Simulation summary

According to optPBE-vdW, CrAgTe4 (No. 10) (remark: not the ground state) has a density of states N(E) averaged over approximately EF ± 0.2 eV of 0.417 states/eV per atom, a spin polarization around the Fermi energy of -18.11 % and a largest local spin magnetic moment μ_spin of 2.844 μ_B. According to WC, TiCo2Ni (No. 123) has a density of states N(E) averaged over approximately EF ± 0.2 eV of 0.853 states/eV per atom, a ⟨vF⟩ of 2.523 10⁵ m/s, a spin polarization around the Fermi energy of -66.39 % and a largest local spin magnetic moment μ_spin of 0.945 μ_B. At the HSE12 level, AuAgZnIn (F-43m) shows a density of states N(E) averaged over approximately EF ± 0.2 eV of 0.160 states/eV per atom, a ⟨vF⟩ of 18.25 10⁵ m/s, a G_Hill of 14.16 GPa, an E_VRH of 40.48 GPa, an elastic tensor component C11 of 99.31 GPa and an elastic tensor component C12 of 94.53 GPa. At the PBEsol level, LaCo2B2 (No. 139) ((001) plane strained biaxially by -1%) shows a density of states N(E) averaged over approximately EF ± 0.2 eV of 0.447 states/eV per atom, a ħω_p (directional average) of 3.990 eV, an in-plane Drude plasma frequency of 3.666 eV, an intraband plasma energy for polarisation parallel to the c axis of 4.571 eV, a (ρλ)_avg over directions of 13.25 10⁻¹⁶ Ω m² and a (ρλ)_ab of 15.20 10⁻¹⁶ Ω m². At the HSE12s level, 1T-PdSe2 (No. 164) (pressure: 20 GPa) shows a density of states N(E) averaged over approximately EF ± 0.2 eV of 0.289 states/eV per atom and a ⟨vF⟩ of 6.724 10⁵ m/s. According to OFR2, Ga2AlBSb4 (No. 156) has a density of states N(E) averaged over approximately EF ± 0.2 eV of 0.040 states/eV per atom. At the HSE12s level, TaRhPt (P63/mmc) shows a density of states N(E) averaged over approximately EF ± 0.2 eV of 0.285 states/eV per atom, a G_Hill of 83.67 GPa, an E_VRH of 228.5 GPa, an elastic tensor component C11 of 437.6 GPa, an elastic tensor component C12 of 248.6 GPa and an elastic tensor component C13 of 180.5 GPa. According to PBEsol, La2AsBi (No. 166) has a density of states N(E) averaged over approximately EF ± 0.2 eV of 0.187 states/eV per atom, a ⟨vF⟩ of 4.522 10⁵ m/s, a G_Hill of 33.40 GPa, an E_VRH of 84.78 GPa, an elastic tensor component C11 of 102.0 GPa and an elastic tensor component C12 of 32.96 GPa. At the optB88-vdW level, Sc2HfN (No. 71) ((001) plane strained biaxially by +2.4%) shows a density of states N(E) averaged over approximately EF ± 0.2 eV of 0.878 states/eV per atom and a ⟨vF⟩ of 2.566 10⁵ m/s. According to HSE06, Ti6Al2C (No. 189) (cell parameters taken from Ti6Ga2C) has a density of states N(E) averaged over approximately EF ± 0.2 eV of 0.404 states/eV per atom. At the optB86b-vdW level, CoMn3B2 (No. 42) shows a density of states N(E) averaged over approximately EF ± 0.2 eV of 1.270 states/eV per atom, a spin polarization around the Fermi energy of 45.93 % and a largest local spin magnetic moment μ_spin of 1.582 μ_B. At the LDA level, VW (No. 67) shows a density of states N(E) averaged over approximately EF ± 0.2 eV of 0.761 states/eV per atom and a ⟨vF⟩ of 5.102 10⁵ m/s. At the vdW-DF3-opt2 level, Ti4Zn (I4/mmm) shows a density of states N(E) averaged over approximately EF ± 0.2 eV of 1.327 states/eV per atom. At the PBEsol level, famatinite Cu3SbS4 (+1% axial strain in the [100] direction) shows a density of states N(E) averaged over approximately EF ± 0.2 eV of 0.270 states/eV per atom, an energy relative to the unstrained structure of 0.305 meV/atom and a uniaxial stress σ (positive in tension) of 0.498 GPa. According to PBEsol, WRu3 (No. 221) has a density of states N(E) averaged over approximately EF ± 0.2 eV of 0.867 states/eV per atom, a ⟨vF⟩ of 5.044 10⁵ m/s, a ħω_p (directional average) of 7.641 eV, a (ρλ)_avg over directions of 5.500 10⁻¹⁶ Ω m² and an energy relative to the P63/mmc phase of 40.59 meV/atom. According to LDA, delta′-NbN (P63/mmc) (-0.75% uniaxial strain along [1-100]) has a density of states N(E) averaged over approximately EF ± 0.2 eV of 0.209 states/eV per atom, a ⟨vF⟩ of 4.604 10⁵ m/s, an energy relative to the unstrained structure of 0.883 meV/atom and a uniaxial stress σ (positive in tension) of -3.937 GPa. According to HSE06, ordered Zr0.5Ti0.5VN (No. 6) has a density of states N(E) averaged over approximately EF ± 0.2 eV of 0.348 states/eV per atom. At the r2SCAN level, Hf3Sb2 (No. 166) shows a density of states N(E) averaged over approximately EF ± 0.2 eV of 0.712 states/eV per atom. At the SOGGA level, VNbMoP3 (No. 146) ((0001) plane strained biaxially by +0.8%) shows a density of states N(E) averaged over approximately EF ± 0.2 eV of 0.477 states/eV per atom, an energy relative to the unstrained structure of 1.324 meV/atom and an avg. in-plane stress (+ = tension) of 2.161 GPa. According to LDA, MnP-type PdSi (Pnma) (-1.2% uniaxial strain along [001]) has a density of states N(E) averaged over approximately EF ± 0.2 eV of 0.280 states/eV per atom. According to HSE06, Mo2AlRh (P4/mmm) has a density of states N(E) averaged over approximately EF ± 0.2 eV of 0.492 states/eV per atom and a ⟨vF⟩ of 4.004 10⁵ m/s. At the OFR2 level, HfRuCoZn (No. 216) (cell parameters taken from HfRuCoAl) shows a density of states N(E) averaged over approximately EF ± 0.2 eV of 0.933 states/eV per atom, a ⟨vF⟩ of 3.001 10⁵ m/s and a largest local spin magnetic moment μ_spin of 0.001 μ_B. At the PBEsol level, Ba2IrO4 (I4/mmm) (-1.5% uniaxial strain along [110], other dimensions held) shows a density of states N(E) averaged over approximately EF ± 0.2 eV of 0.494 states/eV per atom, an energy relative to the unstrained structure of 2.552 meV/atom and a uniaxial stress σ (positive in tension) of -3.788 GPa. At the MS-B86bl level, BaAu2Ga (R-3m) (on the lattice of BaCu2Ga) shows a density of states N(E) averaged over approximately EF ± 0.2 eV of 0.426 states/eV per atom and a ⟨vF⟩ of 7.529 10⁵ m/s.